Relaxed structures from a DFT study of the gas-phase ligand exchange BBr3 + AlI3 → BBr2I + AlBrI2

They can include metastable forms and fragments. Learned potentials proposed many of the starting structures.

The products' complex (1 Al, 1 B, 3 Br and 3 I atoms, singlet), relaxed in ωB97X-D3(BJ):
8
pbc="F F F"
Br -0.485 3.414 1.918
B -0.476 1.657 1.247
Br -1.473 0.271 1.998
Br 1.16 -2.363 0.856
Al 0.443 -1.396 -1.045
I 0.754 1.283 -0.461
I 2.023 -1.315 -2.928
I -1.944 -1.551 -1.584

An intermediate (1 Al, 1 B, 3 Br and 3 I atoms, singlet), relaxed in ωB97X-D3(BJ):
8
pbc="F F F"
Br -3.273 -0.131 -0.196
B -1.409 -0.652 -0.232
Br -0.995 -2.461 -0.777
Br -0.334 0.711 -1.448
Al 1.383 0.716 0.251
I 3.075 -0.961 -0.248
I -0.443 -0.225 1.826
I 1.997 3.003 0.822
